Computed values

r2SCAN+rVV10 predicts that the band of the Si-O stretch of OH bonded to Si (mixed with the motion of the slab's own bonds; one mode per cell) at the reacting site after the step O-HfBr3* + H2S → O-HfBr2(SH)* + HBr (earlier: HfBr4 binds at O-H and loses Br as HBr) on α-cristobalite SiO2(101) surface with 4.9 single silanol groups per nm² (lateral cell size 1.6 nm²) (remark: such values missed their lab check in r2SCAN+rVV10; the product may have lower forms) has a harmonic frequency of 949 cm⁻¹ and a vibrational wavenumber in the harmonic approximation with hydrogen exchanged for deuterium of 956 cm⁻¹.